First-principles data

compound & symmetry & method & result \\
\hline
SrYCuS$_{3}$ (strontium yttrium copper sulfide) & P2$_{1}$/m & r2SCAN & electron band mass 0.56 mₑ \\
BaPb2(CO3)2F2 & R-3m & r2SCAN shifted to the HSE06 gap+SOC & direct-transition absorption onset at α = 1 × 10⁴ cm⁻¹ 5.05 eV; calculated onset–gap separation (E$_{onset}$ − E$_{gap}$) 0.03 eV; direct-transition absorption onset at α = 10 × 10⁴ cm⁻¹ 5.05 eV; α at 589 nm (direct transitions only) 0.00 per μm; ideal PCE at 0.5 μm absorber thickness (direct transitions only) 0.0 % \\
intermetallic Ti$_{3}$Mn & Cmcm & r2SCAN & imaginary part of the interband dielectric function at 0.5 eV 61; imaginary part of the interband dielectric function at 0.75 eV 46; imaginary part of the interband dielectric function at 1 eV 36; imaginary part of the interband dielectric function at 1.25 eV 26; imaginary part of the interband dielectric function at 1.5 eV 21; imaginary part of the interband dielectric function at 2 eV 16 \\
intermetallic Y$_{3}$ScAu$_{2}$ & Pmc2$_{1}$ & r2SCAN & principal EFG component V$_{zz}$ at the Sc site -1.85 ×10²¹ V/m²; Sc quadrupolar asymmetry parameter η$_{Q}$ 0.06; Sc NQCC (absolute value) 9.82 MHz; highest-frequency Sc NQR line 2.10 MHz \\
intermetallic LaZnIn$_{3}$ & I$\bar{4}$m2 & r2SCAN & imaginary part of the interband dielectric function at 3 eV 15; imaginary part of the interband dielectric function at 5 eV 5.7 \\
Fr$_{2}$CuH$_{3}$ (francium copper hydride) & C2/c & r2SCAN & m$_{e}$* (5° from a*) 0.44 mₑ; electron effective mass along [010] 0.46 mₑ; electron effective mass along a direction 5° from [001] 1.8 mₑ \\
MgCo4P12O36 & P1 & r2SCAN+U & electronic density of states at the Fermi level N(E$_{F}$) 0.27 per eV per atom \\
CsPa(PO4)2 & P-3 & r2SCAN & energy separation between the two highest valence bands 0.00 eV \\